First-principles data

According to r2SCAN ΔSCF on r2SCAN+rVV10 geometries, a C atom (in C12H15HfO; bonded to H, 2 C and Hf; one of 8 alike) of the adsorbed product of the step O-Hf(MeCp)2(OMe)* + H2O → O-Hf(MeCp)2(OH)* + MeOH (earlier: Hf(MeCp)2Me(OMe) binds at O-H and loses Me as CH4) on (101) surface of α-cristobalite SiO2 with a single-silanol density of 4.9 nm⁻² (coverage 0.61 per nm²) (remark: not checked against measurements; the product may have lower forms) has a core-level C 1s binding-energy shift (relative to C bonded to H, 2 C and Hf in gaseous Hf(MeCp)2Me(OMe), a mean over 4 such atoms) of 0.46 eV, an initial-state part of the C 1s shift (relative to C bonded to H, 2 C and Hf in gaseous Hf(MeCp)2Me(OMe), a mean over 4 such atoms) of 0.98 eV and a final-state (screening) part of the C 1s shift (relative to C bonded to H, 2 C and Hf in gaseous Hf(MeCp)2Me(OMe), a mean over 4 such atoms) of -0.52 eV.